The etch step *Ta + *F → TaF(g) (the Ta is an adatom, and takes F from the terrace) on Ta(110) with its terrace covered by 0.8 F per nm² (1.23 nm² cell) was studied in r2SCAN+rVV10 (remark: not checked against measurements; a higher saddle may lie on the way), where its ΔE‡ equals 0.79 eV and its energy barrier of the back reaction from the adsorbed products equals 0.63 eV.

Within rev-vdW-DF2, the elementary step HCHO* → HCO* + H* on CH2CHCHCH2-covered Ru(0001) with 2.0 preadsorbed CH2CHCHCH2 per nm² (1.02 nm² cell) (remark: not checked against measurements; an adsorbed state may be short-lived) is found to have a reaction energy with each species adsorbed separately of -0.32 eV.

Within r2SCAN+rVV10, the etch step (*O)3SiF + HF(g) + H2O(g) → (*O)2SiF2 + *OH + H2O(g) (HF breaking the Si-O back bond, with H2O as the proton's relay; biaxially strained by -4%) on OH-terminated SiO2(101) (α-cristobalite, single silanols, 4.9 OH nm⁻²) (1.50 nm² cell) (remark: not checked against measurements) is found to have a combined adsorption energy E_ads of both molecules in the pre-reaction complex (negative if favourable) of -1.31 eV, a reaction energy from separated reactants to separated products of 0.15 eV, a ΔE_r for the most favorable site identified (isolated reactants → isolated products) of -0.52 eV and a final-state energy relative to the separated reactants (products still adsorbed) of -0.26 eV.

Within harmonic transition-state theory on RPBE//rev-vdW-DF2, the reaction SiH3CH3* → CH3* + SiH3* on Ni/Si-terminated NiSi(111) precovered with 1.9 Me-amd per nm² (1.54 nm² cell, Me-amd: N,N'-dimethylacetamidinate) (remark: the barrier may be too high, as the path starts above the reactants' lowest state; the layer rearranges into a higher form than its reference, and a lower one may exist; the search may have missed a lower arrangement of the layer; only an estimate, as no saddle converged) is found to have a log10 of the probability of reaction per impinging gas molecule at 300 °C, provided the layer does not block it of -20.3.

The Si–Si complex (Si_{Hf}–Si_{Hf}) in monoclinic HfO2 (charge +1, C1 symmetry, local vibrational mode: the 2nd highest of 2, mainly a stretch of O-Si) was studied in DFT (r2SCAN) (remark: its lab check passed, but had no case like this), where its isotopic shift of the harmonic frequency on replacing both ²⁸Si atoms of the defect with ³⁰Si equals -8.7 cm-1 and its Δω_harm (¹⁶O → ¹⁸O at an O site 1.66 Å from the defect Si) equals -22.6 cm-1.

Within HSE06 on r2SCAN geometries, a Ga atom (bonded to 4 O; 3.69 Å from the defect) at interstitial H (charge -1; as H on metal; nearest metals Zn at 1.6 Å, Zn at 1.8 Å, Ga at 2.8 Å, Zn at 2.9 Å and Zn at 2.9 Å) in non-crystalline Ga-Zn oxide of metal composition Ga:Zn = 1:1 (remark: such values missed their lab check; a learned potential made the glass; usually not the lowest form at this charge) is found to have a ⁷¹Ga QCC (C_Q) of -8.8 MHz.

An ordered monolayer of the amine C10H6F17N (R-NH2 → RNH2*, R = 1H,1H,2H,2H-perfluorodecyl) on clean Ir(111) single-crystal surface (2.62 molecules per nm², 1 per cell) was studied in optB88-vdW on rev-vdW-DF2 geometries (remark: not checked against measurements; a thicker slab probably binds a little more strongly), where its SAM formation energy per molecule vs the unfunctionalized surface and gas-phase precursor (negative if exothermic) equals -2.44 eV.

The vacancy–H complex (V_{O}–H_{i}) in tetragonal GeO2 (charge +1, C2v symmetry, atom: the defect's H, with 3 Ge as neighbours) was studied in DFT (r2SCAN) (remark: the H fills the vacancy), where its largest wavenumber from the one-atom partial Hessian (rest of the lattice frozen) equals 1272 cm-1, its middle principal Einstein frequency of the atom with the rest of the lattice held fixed equals 936 cm-1 and its lowest principal Einstein frequency of the atom with the rest of the lattice held fixed equals 921 cm-1.

SiHI2* on (CH3)3CN-precovered Si-terminated t-MoSi2(112) (2.4 (CH3)3CN per nm²) (1.65 nm² cell) was studied in optB88-vdW//rev-vdW-DF2 (remark: the same calculation in rev-vdW-DF2 missed its lab check on clean surfaces), where its ΔE_f (vs. HI(g), SiH4(g), H2(g)) equals -2.33 eV.

Mn on Ga's site next to Zn on Ga's site in wurtzite GaN (P63mc) (charge -1, spin 2, about Cs symmetry, nucleus: Mn with 4 N at 1.89 to 2.01 Å, part of the defect and with the most spin) was studied in PBEsol on HSE06 geometries (remark: transition-metal guests' couplings missed their lab check; the orbital term is left out, and may be large), where its A_iso(⁵⁵Mn) equals -86.1 MHz and its dipolar part T of the ⁵⁵Mn hyperfine interaction (A∥ = a_iso + 2T) equals -18.1 MHz.

Within TASK, interstitial H near the interface of Si2N2O on Si(001) (2.7 Å into the Si from interface 1, bonded to 1 N at charge +1, bonded to 1 Si at charge -1) (remark: one site in one model; its depth differs with its charge; the same calculation in HSE06 missed its lab check) is found to have a defect level (+1/-1) above E_V of silicon of 0.69 eV.

Within TASK on r2SCAN geometries, BAs (F-43m) with C on 6.25% of the As sites (2.3×10²¹ cm⁻³) (periodic array of neutral dopants, at the undoped r2SCAN lattice, no spin-orbit coupling) (remark: the same calculation in HSE06 missed its lab check) is found to have a calculated energy gap change due to doping, between the band edges of host character of 0.012 eV.

Within hybrid DFT (HSE06), V_Al near the interface of coherently strained Al0.25Ga0.75N on GaN(0001) (3.5 Å into the Al0.25Ga0.75N from interface 2, the N face, (000-1), of GaN against Al0.25Ga0.75N, at a site bonded to 4 N) (remark: one site in one model; the defect moves or rebonds away from this site) is found to have a net spin magnetic moment in charge state +3 of 0.00 μB and a R_min(N-N) across the vacancy (charge +3) of 1.26 Å.

A Cl atom (bonded to Hf; Cl-Hf 2.36 Å) of intact adsorbed HfCl4 on bare β-Ga2O3 (010) surface (coverage 0.73 per nm²) was studied in HSE06 ΔSCF on r2SCAN+rVV10 geometries (remark: not checked against measurements; the surface is metastable, as it has a lower form; at best metastable, as a reacted form is lower; a bond of the surface opens), where its Cl 2p3/2 binding energy shift relative to Cl bonded to Hf in gas-phase HfCl4 equals -2.05 eV.

Within HSE06 + one-dimensional multiphonon theory, a vacancy of O next to a vacancy of Zr in HfZrO4 (Pc) (on the O site with 2 Hf + 1 Zr neighbours at a mean 2.11 Å, net spin 1 μB at charge +1 and 0 μB at charge 0, in a metastable form at charge 0) (remark: the host also self-traps holes; near or past the s-wave limit, so it only shows fast capture; such values missed their lab check badly, and real capture can be far faster) is found to have a direct non-radiative multiphonon capture cross-section for holes at 300 K, defect initially in charge state 0 of 3.1e-14 cm², a direct non-radiative multiphonon capture cross-section for holes at 150 K, defect initially in charge state 0 of 4.9e-14 cm², a direct non-radiative multiphonon capture cross-section for holes at 450 K, defect initially in charge state 0 of 2.2e-14 cm², a direct multiphonon hole capture coefficient at 300 K for the defect in charge state 0 of 2.3e-07 cm³/s and an apparent activation energy E_σ for hole capture at charge 0, from the cross-section near 300 K of -0.02 eV.

An H atom (of a hydroxyl; nearest O at 0.971 and 2.05 Å; its O has Ga at 1.91 Å (which has 5 O), Ga at 1.91 Å (6 O)) at interstitial H (charge +1; as a hydroxyl; nearest metals Ga at 2.3 Å, Ga at 2.4 Å, Ga at 2.7 Å, Ga at 2.9 Å and Ga at 3.1 Å) in non-crystalline Ga-Zn oxide of metal composition Ga:Zn = 5:1 was studied in LAK on r2SCAN geometries (remark: such values missed their lab check, which had only other elements; a learned potential made the glass), where its ²H quadrupolar coupling constant (C_Q) equals 0.271 MHz and its η (EFG) equals 0.10.

Within r2SCAN on HSE06 geometries, the Al–Al complex (Al_{Y}–Al_{Y}) in cubic Y2O3 (Ia-3) (charge -1, spin 1/2, on the Y site with 6 O at a mean 2.28 Å and the Y site with 6 O at a mean 2.28 Å, about C1 symmetry, nucleus: Al with 4 O at 1.82 to 1.86 Å, part of the defect, 3.26 Å from the atom with the most spin) is found to have a ²⁷Al quadrupolar coupling constant of 13.4 MHz and a site spin magnetisation (Voronoi-cell integration) of 0.007 electrons.

The reaction H2Se(g) → SeH* + H* (dissociative adsorption; SeH goes to the Ge adatom and H to the Ge rest atom) at an adatom and the nearest rest atom (bare Ge and bare Ge) on clean (111) surface of germanium in its 2×2 adatom reconstruction (1.66 nm² cell) was studied in rev-vdW-DF2//r2SCAN+rVV10 (remark: not checked against measurements), where its binding energy before reaction (negative if bound) equals -0.31 eV and its reaction energy from separated reactants to product equals -1.04 eV.

An O atom (bonded to 2 In and 1 Ga; 3.05 Å from the defect) at interstitial H (charge -1; as a hydroxyl; nearest metals Zn at 2.7 Å, In at 2.7 Å, In at 3.1 Å, Zn at 3.2 Å and Ga at 3.3 Å) in amorphous In-Ga-Zn oxide (In:Ga:Zn = 1:4:1) was studied in DFT (r2SCAN) (remark: such values missed their lab check; a learned potential made the glass; metals trap two of the electrons, and in HSE06 such forms are almost never as stable as charge +1), where its nuclear quadrupole coupling constant C_Q of ¹⁷O equals 4.55 MHz and its η (EFG) equals 0.13.

Within DFT (r2SCAN), cubic SrTiO3 (Pm-3m) with a 6.25% Ce fraction on the Ti sublattice (1.0×10²¹ cm⁻³) (periodic array of neutral dopants, at the undoped r2SCAN lattice) (remark: not checked against measurements; forms that distort the whole host were lower) is found to have an average relative change in lattice parameter for an unconstrained cell of 0.814 %, a linear lattice dilation per unit dopant density of 7.77 Å³ and a calculated lattice-strain contribution to the doping-induced band gap change of -0.055 eV.

Within RPBE//rev-vdW-DF2, the elementary step AlH3I* → AlH3* + I* on the Al/Cu-terminated θ-CuAl2(101) surface (remark: this method puts whole depositions too far uphill) is found to have a reaction energy with each species adsorbed separately of -0.32 eV.

An O atom (bonded to 1 Ga and 3 Zn; 3.85 Å from the defect) at an O vacancy (charge +2; the missing O was bonded to 1 Ga and 3 Zn; nearest metals Zn at 2.1 Å, Ga at 2.3 Å, Zn at 2.5 Å, Zn at 2.7 Å and Zn at 2.9 Å) in non-crystalline Ga-Zn oxide of metal composition Ga:Zn = 1:2 was studied in DFT (r2SCAN) (remark: not checked against measurements; a learned potential made the glass; includes a lasting rearrangement of the glass; without the cell's charged background, about 0.2 eV higher per unit of positive charge; with the core hole its sign may differ), where its initial-state contribution to the O 1s binding energy shift from the average over O atoms in the defect-free film equals 0.37 eV and its O 1s binding energy shift without final-state effects, relative to the same atom in the absence of the defect equals -0.30 eV.

H_i in a-In-Ga-Zn-O (In:Ga:Zn = 1:2:1) (171-atom sample no. 8) was studied in DD-PBE0 (remark: a learned potential made the glass; the activation energy is too high, to judge by measurements), where its E_m (long-range, from the deepest site), q = +1 equals 1.52 eV.

the reaction CH3CH(CH3)OH* → CH3CH(CH3)O* + H* on Mo(110) precovered with 1.7 PhEt per nm² (1.75 nm² cell, PhEt: ethylbenzene) was studied in harmonic transition-state theory on r2SCAN+rVV10//rev-vdW-DF2 (remark: the same calculation in rev-vdW-DF2 missed its lab check on clean surfaces' barriers; the search may have missed a lower arrangement of the layer; may be too fast, as any rise to the separated fragments isn't counted), where its lg(k_fwd/s⁻¹) at 200 °C equals 12.0, its lg(k_fwd/s⁻¹) at 300 °C equals 12.2 and its lg(k_fwd/s⁻¹) at 400 °C equals 12.4.

the reactant complex of the gas-phase protolysis Mo((CH3)3CN)2(N(CH3)2)2 + CH3OH → Mo((CH3)3CN)2(N(CH3)2)(CH3O) + HN(CH3)2 (singlet) was studied in ωB97X-D3(BJ), where its distance between the Mo and N atoms whose bond is broken in the reaction equals 1.98 Å, its Mayer bond order for the molybdenum–nitrogen bond that undergoes cleavage in the reaction equals 0.71, its distance between the H and O atoms whose bond is broken in the reaction equals 0.98 Å, its Mayer bond order for the hydrogen–oxygen bond that undergoes cleavage in the reaction equals 0.89, its distance between the Mo and O atoms that become bonded in the reaction equals 3.70 Å and its Mayer bond order of the Mo–O bond formed in the reaction equals 0.06.

Within r2SCAN + T-matrix, Si replacing Ga (Si_{Ga}) in cubic GaAs (charge +1) (remark: not checked against measurements; the defect's scattering is probably a little low; a charged defect's resonance can depend on the cell's size) is found to have a lowest phonon resonance frequency (sharp or broad resonance) in the scattering phase shifts of 3.5 THz.

The Mg–Ti complex (Mg_{Si}–Ti_{Si}) in β-Si3N4 (P63/m) (charge -1, spin 1/2, about C1 symmetry, nucleus: N with 3 Si at 1.73 to 1.77 Å, 2.85 Å from the atom with the most spin) was studied in hybrid DFT (HSE06), where its principal component of A(¹⁴N) with the smallest absolute value equals 1.08 MHz, its intermediate-magnitude principal value of the ¹⁴N hyperfine tensor equals 1.09 MHz, its largest-magnitude principal value of the ¹⁴N hyperfine tensor equals 15.2 MHz and its core spin-polarisation contribution to the ¹⁴N Fermi contact term equals -4.54 MHz.

Within ωB97M-V//r2SCAN+rVV10, the etch reaction SnF4(s) + HBr(g) → SnF3Br(g) + HF(g) of crystalline SnF4 (I4/mmm) (remark: only r2SCAN+rVV10 has a lab check's verdict) is found to have an overall reaction energy per atom removed of 1.33 eV.

gaseous TeF3 (name: tellurium trifluoride) was studied in G0W0@ωB97X-D3(BJ)//ωB97X-D3(BJ) (remark: not checked against measurements), where its binding energy of occupied level 7, counted from the highest, with levels of like energy grouped equals 15.2 eV, its binding energy of occupied level 8, counted from the highest, with levels of like energy grouped equals 16.0 eV, its binding energy of occupied level 9, counted from the highest, with levels of like energy grouped equals 16.2 eV, its binding energy of occupied level 10, counted from the highest, with levels of like energy grouped equals 16.9 eV, its binding energy of occupied level 11, counted from the highest, with levels of like energy grouped equals 17.3 eV and its binding energy of occupied level 12, counted from the highest, with levels of like energy grouped equals 21.7 eV.

Within DFT (r2SCAN), a two-dimensional NbOF2 monolayer with the NbOI2-type lattice (in a form with the cell's two metals shifted opposite ways, on its own relaxed lattice) (remark: not checked against measurements) is found to have an E_tot − E_tot(polar) of -20.09 meV per 8-atom cell.

Within PBEsol on r2SCAN+rVV10 geometries, anatase TiO2 with 1 Zn for Ti and 1 interstitial Zn in 16 formula units (lowest arrangement found, stress-free, space group Pmm2, the ideal anatase cell's axes a ≤ b) (remark: this method missed its lab check; functionals give different space groups) is found to have an electronic dielectric constant along a of 6.73, an ε_∞ along b of 6.53 and an optical dielectric constant along the c axis of 6.07.

Within r2SCAN+rVV10, a short-circuited Rh(001)/PbTiO3(001)/Rh(001) capacitor with a tetragonal P4mm film (16 cation planes thick, ending in TiO2 below and PbO above, fcc Rh strained to fit the film, abrupt single-domain model, polarized toward the top interface, planes counted from the interface that the polarization points away from) (remark: not checked against measurements) is found to have an average cation charge from Bader analysis in cation layer 1 of 2.21 e, an average cation charge from Bader analysis in cation layer 2 of 1.43 e, an average cation charge from Bader analysis in cation layer 3 of 2.29 e, an average cation charge from Bader analysis in cation layer 4 of 1.43 e, an average cation charge from Bader analysis in cation layer 5 of 2.29 e and an average cation charge from Bader analysis in cation layer 6 of 1.43 e.